C₁₇H₂₂B₁₀ (P1̄), external pressure of 6 GPa by r2SCAN+D4 (remark: doubtful) => hole mass (harmonic mean over directions) 2.493 m_e
Ga₂B₃N₅ (Cm), (010) biaxial strain, ε = -1.5% by PBEsol (remark: doubtful) => hole mass (harmonic mean over directions) 0.648 m_e
Al₃GaO₄ (C2) by r2SCAN => hole mass (harmonic mean over directions) 1.158 m_e, median energy of the optical transitions 7.452 eV
KAuSe₂O₈ (P1̄), with the lattice vectors of KAuS₂O₈ by PBEsol => hole mass (harmonic mean over directions) 2.177 m_e, median energy of the optical transitions 7.043 eV
Al7P6Sb (Cm), -0.75% uniaxial strain along [010] by PBEsol => hole mass (harmonic mean over directions) 0.338 m_e, energy relative to the unstrained cell 0.458 meV/atom, uniaxial stress, positive in tension -0.878 GPa
Mg₆Cd₂Zn₄Te₃Se₉ (Pm) by PBEsol => hole mass (harmonic mean over directions) 0.349 m_e, median energy of the optical transitions 5.053 eV
C₉H₈BrNS (P1̄), external pressure of 0.5 GPa by r2SCAN+D3(BJ) (remark: doubtful: the cells may differ in a second way, such as a distortion that only some of them made, so their differences needn't come from the stated change) => hole mass (harmonic mean over directions) 3.181 m_e
C13H10N4Se5 (C2) by LDA => hole mass (harmonic mean over directions) 1.182 m_e
SrTl₂MoWO₈ (R3m) by BLYP => hole mass (harmonic mean over directions) 1.338 m_e
FeN3O3Br (P63mc), at 2 GPa by r2SCAN+rVV10 (remark: doubtful) => hole mass (harmonic mean over directions) 2.492 m_e
Ru₂Ge₃ (C2/c) by r2SCAN (remark: doubtful: the gap is so narrow that the bands may be inverted) => hole mass (harmonic mean over directions) 0.212 m_e
ferroelectric LiTaO₃ (R3c), [0001], [112̄0] shear strain component = +1.12% by PBEsol (remark: doubtful) => hole mass (harmonic mean over directions) 2.261 m_e
C4H12F4O2Se2Sn2 (P-1), +1.2% uniaxial strain along [100] by r2SCAN+D3(BJ) => hole mass (harmonic mean over directions) 2.263 m_e
LiLuNiPb (F-43m), +0.5% biaxial strain in the (001) plane by PBEsol => hole mass (harmonic mean over directions) 0.238 m_e, energy relative to the unstrained cell 0.407 meV/atom, mean in-plane stress, positive in tension 0.767 GPa
ScBiS₃ (R3c) by PBEsol (remark: doubtful: two programs disagree under PBEsol) => hole mass (harmonic mean over directions) 0.936 m_e
Rb2SBr4 (I4/mmm), +3% shear strain between [100] and [001] by HSE06 (remark: doubtful: two programs disagree under PBEsol) => hole mass (harmonic mean over directions) 6.978 m_e
C₆H₇NO₃ (P2₁/m), external pressure of 3 GPa by LDA (remark: doubtful) => hole mass (harmonic mean over directions) 2.028 m_e
C₄H₁₂Sn (Pnma) by r2SCAN+D3(BJ) (remark: doubtful) => hole mass (harmonic mean over directions) 5.534 m_e
TlHCl₂ (P2₁/m) by BEEF-vdW (remark: doubtful: it relaxed to a cell whose proportions differ from the given one's by over 8%) => hole mass (harmonic mean over directions) 1.217 m_e
Ca₂HfS₄ (Pbam) by r2SCAN => hole mass (harmonic mean over directions) 0.710 m_e, shear modulus (Hill average) 33.93 GPa, Young's modulus (Hill average) 86.56 GPa, Poisson's ratio (Hill average) 0.276, longitudinal speed of sound in a polycrystal 5.196 km/s
Sc₂Al₃BN₆ (R3), (0001) biaxial strain, ε = +1% by SOGGA => hole mass (harmonic mean over directions) 3.077 m_e, energy relative to the unstrained cell 1.703 meV/atom, mean in-plane stress, positive in tension 2.671 GPa
BaSe (P6₃/mmc) by SCAN => hole mass (harmonic mean over directions) 0.507 m_e
paraelectric LiNbO3 (R-3c) by r2SCAN => hole mass (harmonic mean over directions) 1.791 m_e
SrB2O3F2 (P31m) by WC (remark: doubtful) => hole mass (harmonic mean over directions) 1.748 m_e
n-decane (C₁₀H₂₂) by rVV10 (remark: doubtful) => hole mass (harmonic mean over directions) 2.500 m_e
Mg₂Zn₄SeTe₅ (P3m1) by LDA => hole mass (harmonic mean over directions) 0.250 m_e
Sr2TeSe2 (I4/mmm), at 4 GPa by rMS-RPBEl => hole mass (harmonic mean over directions) 0.528 m_e
Mg5ZnSSe5 (R3) by PBEsol => hole mass (harmonic mean over directions) 0.560 m_e
Ge₃SiC₄ (P6̄m2), +1% [112̄0] uniaxial strain by r2SCAN+rVV10 => hole mass (harmonic mean over directions) 0.651 m_e, energy relative to the unstrained cell 1.997 meV/atom, uniaxial stress, positive in tension 4.304 GPa
La2STeH2 (P-3m1), +2% uniaxial strain along [1-100] by r2SCAN => hole mass (harmonic mean over directions) 0.754 m_e, energy relative to the unstrained cell 2.997 meV/atom, uniaxial stress, positive in tension 2.343 GPa
GaAl₅SbAs₅ (Pmm2) by r2SCAN (remark: doubtful) => hole mass (harmonic mean over directions) 0.275 m_e
CaMg5Se6 (C2/m), +1.6% biaxial strain in the (100) plane, other dimensions held by r2SCAN-L => hole mass (harmonic mean over directions) 0.462 m_e, energy relative to the unstrained cell 4.791 meV/atom, mean in-plane stress, positive in tension 2.304 GPa